r2SCAN+rVV10 predicts that Cs2CdPbBr6 (P4/mmm) has a computed electronic band gap of 1.81 eV.
GGA-PBE predicts that C49 TiSi2 (Cmcm) has a mean density of states in a window of roughly ±0.2 eV centred on EF of 0.272 states/eV per atom.
GGA-PBEsol predicts that a (11-20) slab of trigonal MoHfCN (P3m1) (5.9-Å-thick slab) has a mean density of states in a window of roughly ±0.2 eV centred on EF of 0.603 states/eV per atom.
SevenNet-0 (machine-learned potential) predicts that a neutral hydrogen interstitial in tetragonal LiCs2SbCl6 (P4/mmm) (pure-element reservoirs, 30-atom supercell) has an E_form of -0.08 eV.
PET-OMAD-S+D3(BJ) (machine-learned potential) predicts that As substituting for Sb (site 1 of 3) in BiSbTe2 (P3m1) (1 in 9) has a substitution energy E_sub of 0.13 eV.
r2SCAN+rVV10 predicts that L12 Pt3Pd (remark: doubtful) has a mean density of states in a window of roughly ±0.4 eV centred on EF of 1.428 states/eV per atom.
MACE-MPA-0 (machine-learned potential) gives monoclinic Lu3YO3S3 (Pm) a VRH shear modulus G of 29.23 GPa, a Hill-averaged Young's modulus of 75.91 GPa, a highest Gamma-point phonon wavenumber of the calculated cell of 532.3 cm-1, a ΔE_mix vs. Pm Y4O3S3 and Pm Lu4O3S3 of 6.292 meV per atom, a VRH Poisson's ratio of 0.298 and an aggregate compressional wave velocity VP of 3.919 km s⁻¹.
RPBE gives a (010) slab of monoclinic Ge3SSeTe (Cm) (4.0-Å-thick slab) a computed electronic band gap of 1.12 eV.
PBE+D3(BJ) predicts that monoclinic CaH4CdO4 (P2/m) has a mean atomic volume of 10.3 Å3/atom.
GGA-PBEsol gives a (001) slab of monoclinic ZnMg2O3 (C2/m) (11.3-Å-thick slab) an electron affinity χ of 3.67 eV.
GGA-PBEsol gives a thin (001)-oriented layer of PtZn (ca. 7 Å thick, outermost platinum exchanged for aluminum) (remark: doubtful) a mean density of states in a window of roughly ±0.2 eV centred on EF of 0.342 states/eV per atom.
rev-vdW-DF2 gives trigonal ScGe2SbS5 (P3m1) a computed electronic band gap of 0.77 eV.
HSEsol predicts that a two-dimensional (2D) nanosheet of BiSbTe3 has an electron affinity χ of 4.29 eV.
DFT-LDA predicts that the (111) surface of TiGa3 (Pm-3m) (6.8 Å film) has a mean density of states in a window of roughly ±0.2 eV centred on EF of 0.572 states/eV per atom.
LAK predicts that a neutral nitrogen vacancy (site 2 of 2) in β-Sn3N4 (N-rich case, periodic cell with 28 atoms) (remark: doubtful: it includes the strain energy of another functional's geometry) has an E_form of 1.69 eV.
GGA-PBEsol predicts that a (100) slab of tetragonal RuO2 (P42/mnm) (6.7-Å-thick slab) has a mean density of states in a window of roughly ±0.2 eV centred on EF of 0.686 states/eV per atom.